First-principles data

Crystal; Symmetry; Method; Result
Ba5OS4; I4; r2SCAN+rVV10 shifted to the HSE06 gap; "ordinary index no at 589 nm (E ⊥ c) 2.17; n (E ∥ c, λ = 589 nm) 2.18"
monoclinic Ba1 Ni1 O6 Pu1; #14; r2SCAN+U shifted to the HSE06 gap; "refractive index at 589 nm at 5° to the c axis 2.25; index of refraction at 589 nm approximately perpendicular to the bc-plane 2.58; b-axis refractive index at 589 nm 2.60"
triclinic K4 O7 Si2 Zn1; #2; r2SCAN shifted to the HSE06 gap; "refractive index at 589 nm at 22° to the c axis 1.56; refractive index at 589 nm for light polarized at 13° to a 1.57; refractive index at 589 nm in a direction 43° from the b axis 1.60"
Sr2VS4; P21/m; r2SCAN+rVV10 shifted to the HSE06 gap; "refractive index at 589 nm for light polarized at 50° to a 2.29; refractive index at 589 nm in a direction 29° from the b axis 2.34; refractive index at 589 nm at 32° to the c axis 2.92"
orthorhombic scandium(III) telluride; #43; r2SCAN+rVV10 shifted to the HSE06 gap; "a-axis refractive index at 589 nm 3.29; b-axis refractive index at 589 nm 4.06; n (E ∥ c, λ = 589 nm) 3.45"
Er2Ti2O5S2; I4/mmm; r2SCAN shifted to the HSE06 gap; "ordinary index no at 589 nm (E ⊥ c) 2.49; n (E ∥ c, λ = 589 nm) 2.56"
NiRuF5; C2/c; r2SCAN+U shifted to the HSE06 gap; "b-axis refractive index at 589 nm 1.66; refractive index at 589 nm for light polarized at 11° to a 1.66; refractive index at 589 nm at 38° to the c axis 1.69"
orthorhombic As2 Cs2 Si1; #72; r2SCAN+rVV10 shifted to the HSE06 gap; "a-axis refractive index at 589 nm 2.55; b-axis refractive index at 589 nm 2.61; n (E ∥ c, λ = 589 nm) 3.07"
monoclinic I8 In2 Ru1; #12; r2SCAN+rVV10 shifted to the HSE06 gap; "b-axis refractive index at 589 nm 2.31; refractive index at 589 nm for light polarized at 15° to a 2.52; refractive index at 589 nm at 15° to the c axis 2.82"
rhombohedral As3 Li1 O12 Zr2; #167; r2SCAN shifted to the HSE06 gap; "ordinary index no at 589 nm (E ⊥ c) 1.74; n (E ∥ c, λ = 589 nm) 1.73"
hexagonal potassium nickel trichloride; #185; r2SCAN+U shifted to the HSE06 gap; "ordinary index no at 589 nm (E ⊥ c) 1.75; n (E ∥ c, λ = 589 nm) 1.79"
monoclinic O6 Pt1 Sb1 Sr2; #12; r2SCAN shifted to the HSE06 gap; "refractive index at 589 nm for light polarized at 3° to a 2.02; refractive index (589 nm, nearly ⊥ ab plane) 2.59; b-axis refractive index at 589 nm 5.57"
C8H20N2O9; C2/c; r2SCAN+rVV10 shifted to the HSE06 gap; "index of refraction at 589 nm approximately perpendicular to the bc-plane 1.44; b-axis refractive index at 589 nm 1.53; refractive index at 589 nm at 8° to the c axis 1.62"
tetragonal Cl6 In1 Mn1 Na1; #102; r2SCAN+U+rVV10 shifted to the HSE06 gap; "ordinary index no at 589 nm (E ⊥ c) 1.83; n (E ∥ c, λ = 589 nm) 1.85"
LaCeAsO2; I4mm; r2SCAN shifted to the HSE06 gap + SOC; "ordinary index no at 589 nm (E ⊥ c) 1.91; n (E ∥ c, λ = 589 nm) 1.94"
tetragonal Al1 La1 Li2 O4; #121; r2SCAN shifted to the HSE06 gap; "ordinary index no at 589 nm (E ⊥ c) 1.83; n (E ∥ c, λ = 589 nm) 1.86"